Calculated properties

Compound & Symmetry & System & Method & Remark & Result \\
\hline
Fe5Si & P4/mmm & - & r2SCAN & - & enthalpy of formation -0.10 eV per atom \\
Sn2Zr3Se8 & C2/m & - & LDA & - & calculated largest eigenvalue gap in the neighborhood of the Fermi level 0.295 eV; calculated E_LUMO − E_HOMO 0.295 eV \\
Ti6Al2P & P-62m & neutral Al_Ti defect (14-fold site), 54-atom supercell, elemental reference states & PBEsol & - & E_form 0.25 eV \\
Zn5S2SeTe2 & Cm & (010) surface, 4.0 Å film & LDA & doubtful: it includes the strain energy of another functional's geometry & surface energy 0.45 J m-2 \\
CaInVF6 & P312 & neutral H interstitial, 27-atom cell, from the pure elements & r2SCAN & doubtful: it includes the strain energy of another functional's geometry & E_form 1.64 eV \\
Y4BiAs2Se & P2/m & neutral Y vacancy (next to 3 As, 2 Bi and 1 Se), 32-atom cell & r²SCAN+D3(BJ)-ATM & - & electronic density of states near the Fermi level (within about 0.4 eV) 0.179 states/eV per atom \\
PdTeI & P42/mmc & Co substituting for Pd, 1 in 8 & r2SCAN & - & unit cell dimension a 7.946 Å; unit-cell edge length c 5.690 Å; ⟨d_NN⟩ (dopant site, 6-fold coordination) 2.575 Å; ΔV/V (per-atom volumes) -1.022 % \\
BaZnAl3 & I4mm & neutral Al interstitial, 45-atom cell & HSE03 & - & electronic density of states near the Fermi level (within about 0.4 eV) 0.276 states/eV per atom \\
AcHO2 & P21/m & (100) surface, 8.7 Å film & LDA & doubtful: it includes the strain energy of another functional's geometry & surface energy 0.63 J m-2 \\
Mg5CuNi2O8 & P4/mmm & neutral v_Mg defect (site 1 of 2), cell size N_atoms = 32 & PBEsol & - & electronic density of states near the Fermi level (within about 0.4 eV) 0.239 states/eV per atom; net magnetic moment of the simulation cell (spin only) 0.015 Bohr magnetons; highest spin magnetic moment among all atomic sites 0.008 Bohr magnetons \\
Ba6RhPd2Au & R3 & Pt_Rh defect, 1 out of 4 & LDA & - & electronic density of states near the Fermi level (within about 0.4 eV) 0.619 states/eV per atom \\
BaCoTe2O8(100) slab & C2/m & 8.5 Å thick & HSE06 & - & magnetization M 0.25 μ_B/atom \\